When rubidium thallium vanadium oxide (RbTl₂VO₄) (Imm2, #44) is calculated with r²SCAN+rVV10, the bulk modulus K is 29 GPa.
We ran HSE06 on the Cs-Rb-Au-Sn compound CsRb₄AuSn₄ (I4̄, #82) and found that its calculated Eg^dir is 1.29 eV.